Simulation summary

## amorphous multicomponent oxide with In, Ga and Zn cations in a mole ratio of 5:1:6, O atom (neighbours In at 2.16 Å (which has 5 O), In at 2.16 Å (5 O), In at 2.26 Å (5 O), In at 2.27 Å (6 O); 2.71 Å from the defect) at an O vacancy (charge +2; the missing O was bonded to 3 In; nearest metals In at 2.1 Å, In at 2.3 Å, In at 2.4 Å, In at 3.0 Å and In at 3.2 Å), broadened by 1 eV, energy scale aligned to the experimental peak of ZnO
r²SCAN with a full core hole results
remark: such values missed their lab check; a learned potential made the glass
O K-edge absorption threshold (taken at a cross-section of 0.25 Mb): 531.16 eV
spectral centroid Ec of the oxygen K-edge absorption in the range 528 to 548 eV: 537.95 eV
position of the 1st of 2 absorption peaks at the O K edge: 534.6 eV
O K-edge XAS peak position (peak 2 of 2): 537.4 eV